With rev-vdW-DF2, we obtain for the band of the C-H stretch of CH3 bonded to N (the lower in wavenumber of 2 such; 2 modes per cell) at the reacting site before the step SiMe3* → SiMe2* + Me* (earlier: SiMe3(NMe2) dissociates at its bond to NMe2) on bare Ru(0001) (1.0 nm² cell) a mean length of the stretching bonds of 1.118 Å.
With rev-vdW-DF2, we obtain for the band of the antisymmetric Si-C stretch of CH3 bonded to Si (mixed with the rock of CH3 bonded to Si; one mode per cell) at the reacting site after the step SiMe3(NMe2) → SiMe3* + NMe2* on α-quartz SiO₂(0001), bare and siloxane-reconstructed (1.4 nm² cell) (remark: the product may have lower forms) a mean length of the stretching bonds of 1.874 Å.
Calculations on the band of the O-H stretch of OH bonded to two Hf and Mo (one mode per cell) at the reacting site after the step O-H* + MoO2Cl2 → O-MoO2Cl* + HCl on hydroxylated m-HfO₂(001) (7.6 μ-OH per nm²) (1.1 nm² cell) with r²SCAN+rVV10 (remark: the product may have lower forms) yield a mean length of the stretching bonds of 0.966 Å and a Cartesian force constant between the bond's two atoms (along the bond) of 47.6 eV/Å².
With DFT (PBEsol), we obtain for the band of the antisymmetric Si-Cl stretch of Cl bonded to Si (2 modes per cell) at the reacting site after the step SiHCl3(g) → SiCl3* + H* (at the two atoms of one dimer (bare Ge and bare Ge)) on bare Si(001)-2×1 (2.4 nm² cell) (remark: the product may have lower forms) a mean length of the stretching bonds of 2.052 Å.